Calculated properties

## 5-atom Ag nanocluster on a bare rutile TiO2(110) support, lowest-energy 3D or upright configuration
r2SCAN+rVV10 results
remark: the heaped form may be barely stable, or a saddle; depends on the slab's thickness
shortest Ag-Ag distance within the cluster: 2.61 Å
shortest distance to a surface O atom: 2.33 Å
net Bader charge on the cluster: 0.97 e
net Hirshfeld spin moment on the cluster: 0.0 μB
adhesion energy against the free cluster frozen in this shape (positive if bound): 3.78 eV